isolated Pd adatom on the clean (010) surface of NiSi (space group Pnma, shortest axis b), with any surface reaction taken into account
functional: r2SCAN+rVV10
remark: this method missed its lab check; it reacts with the surface, and a lower structure may well be missing; the thin slab distorts; the surface is metastable, as it has a lower form
Eb = E_slab + E_atom − E_slab+atom: 5.34 eV

β-trisilicon tetranitride, interstitial Ta, charge 0, spin 1/2, about S6 symmetry, nucleus: N with 3 Si at 1.72 to 1.74 Å, 3.34 Å from the atom with the most spin, mean of 6 alike
functional: DD-PBE0 on HSE06 geometries
isotropic ¹⁴N hfcc: 2.76 MHz
nitrogen-14 anisotropic hyperfine parameter (A∥ − a)/2: 0.57 MHz
¹⁴N nuclear quadrupole coupling constant: -2.34 MHz
Voronoi atomic spin population ρ: 0.021 electrons

gaseous TiCl(OH)3, name: chlorotrihydroxotitanium
functional: ωB97M-V without VV10//ωB97X-D3(BJ)
remark: not checked against measurements
mean electronic polarisability at zero frequency: 9.49 Å3

clean Ru(0001), reaction HfCp(NMe2)3 → C11H22HfN3* + H* (by C-H scission; HfCp(NMe2)3 = (cyclopentadienyl)tris(dimethylamido)hafnium) at a full inhibitor layer of ethanol (bound by EtOH → C2H5O* + ½ H2; 5.7 per nm²), less one molecule per cell,, supercell area 1.57 nm², p_gas = 10 Pa
functional: transition-state theory on r2SCAN+rVV10
remark: not checked against measurements; an unconfirmed saddle; the inhibitors move aside, over an unknown barrier; with estimated vibrations
base-10 logarithm of the Arrhenius A factor for reaction from the adsorbed precursor state in s⁻¹ at 250 °C: 8.4
log10 of the first-order rate constant for reaction of the adsorbed species, in s⁻¹, at 250 °C: 1.7

gas-phase dissociative ionization e⁻ + GeMeF → GeF + CH3⁺ + 2 e⁻
functional: r2SCAN-D4//ωB97X-D3(BJ)
remark: not checked against measurements
thermodynamic energy threshold E_thr at 0 K: 12.76 eV

gas-phase ion-pair formation e⁻ + InMe(OtBu) → InMe⁺ + OtBu⁻ + e⁻
functional: ωB97M-V//ωB97X-D3(BJ)
remark: not checked against measurements
thermodynamic energy threshold E_thr at 0 K: 7.56 eV

wurtzite AlN with Lu on 16.7% of the cation sites, (0001) film at -2% biaxial strain, one quasi-random Al40Lu8N48 cell
functional: DFT (LDA)
remark: the same calculation in r2SCAN+rVV10 missed its lab check
thickness-mode electromechanical coupling coefficient kt²: 6.7 %

cubic indium monoantimonide (F-43m), under [100] uniaxial tensile stress
functional: DFT-r2SCAN
frequency of the softest non-translational phonon mode in a small supercell under 27.5% tensile strain (negative values denote imaginary modes): 0.72 THz

CH3C(O)CHC(CH2)O* ⟶ CH3C(O)CHCCH2* + O* at the Si-terminated (011) facet of IrSi (lattice constants b < a < c)
functional: harmonic transition-state theory on RPBE//rev-vdW-DF2
log10 kf(200 °C) in s⁻¹: 2.4
log10 kf(300 °C) in s⁻¹: 4.5
log10 kf(400 °C) in s⁻¹: 6.0
log10 kb (s⁻¹ per site, unit coverages) at 300 °C: 8.9

gas-phase dissociative electron attachment e⁻ + InPhCl2 → InCl2 + Ph⁻
functional: r2SCAN-D4//ωB97X-D3(BJ)
remark: not checked against measurements
thermodynamic energy threshold E_thr at 0 K: 1.95 eV

amorphous In-Zn oxide (In:Zn = 1:1), Zn atom (bonded to 4 O and 1 H; to 4 O without the defect; 1.84 Å from the defect) at interstitial H (charge -1; as H on metal; nearest metals Zn at 1.7 Å, Zn at 1.8 Å, In at 2.2 Å, Zn at 3.3 Å and Zn at 3.3 Å)
functional: HSE06 on r2SCAN geometries
remark: such values missed their lab check; a learned potential made the glass; usually not the lowest form at this charge; includes a lasting rearrangement of the glass; the sign means little, as η is near 1
nuclear quadrupole coupling constant C_Q of ⁶⁷Zn: 26.3 MHz

amorphous SiO2 surface with an OH density of 4.1 nm⁻², reaction O-H* + O-Si(OEt)3* → (O)2Si(OEt)2* + EtOH (later ligand exchange; following O-H* + Si(OEt)4 → O-Si(OEt)3* + EtOH; the grafted Si is bonded to one O of the surface), surface supercell of 1.45 nm²
functional: transition-state theory on ωB97M-V//r2SCAN+rVV10 with a CCSD(T) cluster correction
remark: r2SCAN+rVV10 missed its lab check on barriers; one patch of a glass that a learned potential made
decadic logarithm of the kinetic constant for passing over the barrier, k in s⁻¹, at 100 °C: -5.3
decadic logarithm of the kinetic constant for passing over the barrier, k in s⁻¹, at 200 °C: -1.7
decadic logarithm of the kinetic constant for passing over the barrier, k in s⁻¹, at 300 °C: 0.6
decadic logarithm of the kinetic constant for passing over the barrier, k in s⁻¹, at 400 °C: 2.3